First-principles data

Within r²SCAN, monoclinic Hf<sub>4</sub>Nb<sub>2</sub>Sn<sub>3</sub>C<sub>3</sub> (space group C2/c) is found to have a nearest neighbours (Nb–C) of 2.22 Å, a nearest neighbours (Hf–C) of 2.26 Å and a nearest neighbours (Nb–Sn) of 3.02 Å. orthorhombic Ca<sub>3</sub>Ga<sub>8</sub> (space group Immm) was studied in r²SCAN, where its nearest neighbours (Ga–Ga) equals 2.44 Å and its nearest neighbours (Ca–Ga) equals 3.23 Å. Within r²SCAN, ZrCuZn (space group P63/mmc) is found to have a states at the Fermi level of 0.54 per eV per atom. Within HSE06, orthorhombic barium iridate (space group Cmcm) is found to have a computed least direct gap of 0.80 eV. Experiment gives BaIrO3 (9R, C2/m) an optical gap of 0.15 eV (single crystal, approximate, gap opening below the 180 K magnetic transition). Within r²SCAN, orthorhombic GeV<sub>4</sub>Se<sub>8</sub> (space group Imm2) is found to have a mean Bader basin volume (Ge) of 17.8 Å³, a mean Bader basin volume (V) of 10.6 Å³ and a mean Bader basin volume (Se) of 27.6 Å³. Within r2SCAN+rVV10, trigonal Mg<sub>3</sub>BiSb (space group P3m1) is found to have an electron mass (in the ab plane) of 0.21 m_e and an electron mass (along c) of 0.18 m_e. Within r²SCAN, trigonal calcium hexafluoroplatinate (space group P-31c) is found to have a nearest neighbours (Pt–F) of 1.94 Å and a nearest neighbours (Ca–F) of 2.27 Å. Within r²SCAN, monoclinic potassium tetracyanopalladate(II) (space group P2<sub>1</sub>/c) is found to have an electrons per atom (filled shells, K 3p) of 6.0, a band centre from the valence band top (filled shells, K 3p) of -11.35 eV, an electrons per atom (filled shells, Pd 4d) of 8.8, a band centre from the valence band top (filled shells, Pd 4d) of -1.95 eV, an electrons per atom (filled shells, C 2p) of 2.5 and a band centre from the valence band top (filled shells, C 2p) of -2.86 eV.